Simulation summary

## Li on free-standing 1L h-BN with a V_B under +2% biaxial strain (tensile)
r2SCAN+rVV10 results
remark: this method missed its lab check
binding energy at the most stable site, relative to the free atom (positive = bound): 5.04 eV
energy at the penetration transition state, referenced to the free atom: -3.69 eV
energy at the most stable site relative to bulk Li: -3.42 eV
relative energy of the pass-through transition state (zero: Li atom in its bulk): -2.06 eV
energy of the most strongly bound site measured from the adatom state on the pristine sheet: -4.89 eV
energy at the through-sheet saddle point with respect to an adatom on the defect-free sheet: -3.54 eV

## one Nb atom on a free-standing 1H-MoS₂ sheet with a MoS3 vacancy complex cut from the top side, three S neighbours of the missing Mo being absent
RPBE on r2SCAN+rVV10 geometries results
remark: the same calculation in r2SCAN+rVV10 missed its lab check
binding energy at the most stable site, relative to the free atom (positive = bound): 8.09 eV
energy at the penetration transition state, referenced to the free atom: -6.17 eV
energy of the most strongly bound site measured from the adatom state on the pristine sheet: -5.93 eV
energy at the through-sheet saddle point with respect to an adatom on the defect-free sheet: -4.02 eV

## one nickel atom on free-standing monolayer 1H-WS₂ with oxygen in place of one sulfur of the upper face
HSE06+rVV10 on r2SCAN+rVV10 geometries results
remark: the same calculation in r2SCAN+rVV10 missed its lab check
binding energy at the most stable site, relative to the free atom (positive = bound): 2.07 eV
energy at the penetration transition state, referenced to the free atom: 2.50 eV
energy of the most strongly bound site measured from the adatom state on the pristine sheet: 0.01 eV
energy at the through-sheet saddle point with respect to an adatom on the defect-free sheet: 4.58 eV

## single molybdenum atom on free-standing graphene with a C monovacancy under a 2% biaxial tensile strain
HSE06+rVV10 on r2SCAN+rVV10 geometries results
remark: the same calculation in r2SCAN+rVV10 missed its lab check
binding energy at the most stable site, relative to the free atom (positive = bound): 7.81 eV
energy at the penetration transition state, referenced to the free atom: -4.11 eV
energy of the most strongly bound site measured from the adatom state on the pristine sheet: -7.48 eV
energy at the through-sheet saddle point with respect to an adatom on the defect-free sheet: -3.78 eV

## one Mg adatom on free-standing monolayer h-BN with a tetravacancy (one N and its three neighbours removed) whose 6 rim atoms each hold one H
HSE06+rVV10 on r2SCAN+rVV10 geometries results
remark: the same calculation in r2SCAN+rVV10 missed its lab check
binding energy at the most stable site, relative to the free atom (positive = bound): 0.21 eV
energy at the penetration transition state, referenced to the free atom: 1.70 eV
energy of the most strongly bound site measured from the adatom state on the pristine sheet: -0.05 eV
energy at the through-sheet saddle point with respect to an adatom on the defect-free sheet: 1.86 eV

## one Mo atom on free-standing monolayer 1H-MoTe2 with two Te vacancies, one in each face and as close as they can be
rev-vdW-DF2 on r2SCAN+rVV10 geometries results
remark: the same calculation in r2SCAN+rVV10 missed its lab check
binding energy at the most stable site, relative to the free atom (positive = bound): 5.18 eV
energy of the most strongly bound site measured from the adatom state on the pristine sheet: -4.00 eV

## one Ti atom on free-standing pristine graphene
r2SCAN+rVV10 results
remark: this method missed its lab check
binding energy at the most stable site, relative to the free atom (positive = bound): 1.50 eV
energy at the penetration transition state, referenced to the free atom: 5.22 eV
energy at the most stable site relative to bulk Ti: 3.37 eV
relative energy of the pass-through transition state (zero: Ti atom in its bulk): 10.09 eV

## Al (No. 225), O-S pair (interstitial O and S off-centre on a vacant Al site), periodic simulation cell of 108 sites
r²SCAN results
remark: not checked against measurements; may include binding to the vacancy beside S
E_b of the most stable configuration found (E_b > 0 for attraction): 0.352 eV

## Cu (No. 225), Ag-O pair (Ag on Cu's site and interstitial O), 108-site cell, d_pair = 2.26 Å, 4 host neighbors in common, CN(O–Cu) = 5
r²SCAN results
remark: not checked against measurements
binding energy (positive for attraction): -0.254 eV

## one Au atom on free-standing pristine graphene, at 2% biaxial tension
rev-vdW-DF2 on r2SCAN+rVV10 geometries results
remark: the same calculation in r2SCAN+rVV10 missed its lab check
binding energy at the most stable site, relative to the free atom (positive = bound): 0.40 eV
energy at the penetration transition state, referenced to the free atom: 9.67 eV

## Mg single atom + V_Se(top) in free-standing 1H-WSe₂ monolayer
RPBE on r2SCAN+rVV10 geometries results
remark: the same calculation in r2SCAN+rVV10 missed its lab check
binding energy at the most stable site, relative to the free atom (positive = bound): 0.62 eV
energy of the most strongly bound site measured from the adatom state on the pristine sheet: -0.67 eV

## In single atom + V_Te(top) in free-standing 1H-MoTe₂ monolayer
HSE06+rVV10 on r2SCAN+rVV10 geometries results
remark: the same calculation in r2SCAN+rVV10 missed its lab check
binding energy at the most stable site, relative to the free atom (positive = bound): 3.32 eV
energy at the penetration transition state, referenced to the free atom: 0.61 eV
energy of the most strongly bound site measured from the adatom state on the pristine sheet: -1.87 eV
energy at the through-sheet saddle point with respect to an adatom on the defect-free sheet: 2.06 eV

## Co single atom + V_Se(top) in free-standing 1H-WSe₂ monolayer
rev-vdW-DF2 on r2SCAN+rVV10 geometries results
remark: the same calculation in r2SCAN+rVV10 missed its lab check
binding energy at the most stable site, relative to the free atom (positive = bound): 4.02 eV
energy at the penetration transition state, referenced to the free atom: -1.37 eV
energy of the most strongly bound site measured from the adatom state on the pristine sheet: -1.95 eV
energy at the through-sheet saddle point with respect to an adatom on the defect-free sheet: 0.70 eV

## isolated Cr atom on a suspended pristine 1T-HfS₂ monolayer
RPBE on r2SCAN+rVV10 geometries results
remark: the same calculation in r2SCAN+rVV10 missed its lab check
binding energy at the most stable site, relative to the free atom (positive = bound): 2.07 eV

## individual Ga atom on a free-standing 1H-MoS₂ membrane with a single-atom Mo vacancy
HSE06+rVV10 on r2SCAN+rVV10 geometries results
remark: the same calculation in r2SCAN+rVV10 missed its lab check
binding energy at the most stable site, relative to the free atom (positive = bound): 6.50 eV
energy of the most strongly bound site measured from the adatom state on the pristine sheet: -4.99 eV

## one W atom on free-standing monolayer 1H-MoTe2 with one Mo vacancy
r2SCAN+rVV10 results
remark: this method missed its lab check
binding energy at the most stable site, relative to the free atom (positive = bound): 11.58 eV
energy at the penetration transition state, referenced to the free atom: -3.97 eV
energy at the most stable site relative to bulk W: -3.22 eV
relative energy of the pass-through transition state (zero: W atom in its bulk): 4.39 eV
energy of the most strongly bound site measured from the adatom state on the pristine sheet: -9.93 eV
energy at the through-sheet saddle point with respect to an adatom on the defect-free sheet: -2.33 eV

## single Hf atom on freestanding pristine monolayer WSe₂ in the 1H phase
rev-vdW-DF2 on r2SCAN+rVV10 geometries results
remark: the same calculation in r2SCAN+rVV10 missed its lab check; a lower state that displaces an atom of the sheet isn't counted
binding energy at the most stable site, relative to the free atom (positive = bound): 2.41 eV

## one Na atom on free-standing monolayer 1T-PtS2 with two S vacancies, one in each face and as close as they can be
RPBE on r2SCAN+rVV10 geometries results
remark: the same calculation in r2SCAN+rVV10 missed its lab check; the empty opening is metastable
binding energy at the most stable site, relative to the free atom (positive = bound): 2.29 eV
energy at the penetration transition state, referenced to the free atom: 0.23 eV
energy of the most strongly bound site measured from the adatom state on the pristine sheet: -0.87 eV
energy at the through-sheet saddle point with respect to an adatom on the defect-free sheet: 1.64 eV

## one Cs atom on free-standing graphene with a divacancy whose 4 rim atoms are replaced by O
HSE06+rVV10 on r2SCAN+rVV10 geometries results
remark: the same calculation in r2SCAN+rVV10 missed its lab check
binding energy at the most stable site, relative to the free atom (positive = bound): 2.03 eV
energy at the penetration transition state, referenced to the free atom: 4.30 eV
energy of the most strongly bound site measured from the adatom state on the pristine sheet: -0.38 eV
energy at the through-sheet saddle point with respect to an adatom on the defect-free sheet: 5.96 eV

## one Zn atom on free-standing graphene with a six-atom hole (one ring) whose 6 rim atoms are replaced by O
HSE06+rVV10 on r2SCAN+rVV10 geometries results
remark: the same calculation in r2SCAN+rVV10 missed its lab check
binding energy at the most stable site, relative to the free atom (positive = bound): 0.17 eV
energy at the penetration transition state, referenced to the free atom: 0.32 eV
energy of the most strongly bound site measured from the adatom state on the pristine sheet: -0.02 eV
energy at the through-sheet saddle point with respect to an adatom on the defect-free sheet: 0.47 eV

## one Na atom on free-standing pristine monolayer 1H-MoSe2
r2SCAN+rVV10 results
remark: this method missed its lab check
binding energy at the most stable site, relative to the free atom (positive = bound): 1.19 eV
energy at the penetration transition state, referenced to the free atom: 4.55 eV
energy at the most stable site relative to bulk Na: -0.05 eV
relative energy of the pass-through transition state (zero: Na atom in its bulk): 5.68 eV

## one Cu atom on free-standing pristine graphene, at 6% biaxial tension
rev-vdW-DF2 on r2SCAN+rVV10 geometries results
remark: the same calculation in r2SCAN+rVV10 missed its lab check
binding energy at the most stable site, relative to the free atom (positive = bound): 0.63 eV
energy at the penetration transition state, referenced to the free atom: 4.10 eV

## atomic sulfur (one atom) on a free-standing pristine two-layer sheet of hexagonal SiO₂
HSE06-D3(BJ) on r2SCAN+rVV10 geometries results
remark: barely checked against measurements
binding energy at the most stable site (relative to the free atom, positive if bound): 0.12 eV

## lone Sr atom on free-standing graphene with a 4-vacancy cluster comprising one C site and its three adjacent sites
rev-vdW-DF2 on r2SCAN+rVV10 geometries results
remark: the same calculation in r2SCAN+rVV10 missed its lab check
binding energy at the most stable site, relative to the free atom (positive = bound): 3.69 eV
energy at the penetration transition state, referenced to the free atom: -1.57 eV
energy of the most strongly bound site measured from the adatom state on the pristine sheet: -2.76 eV
energy at the through-sheet saddle point with respect to an adatom on the defect-free sheet: -0.64 eV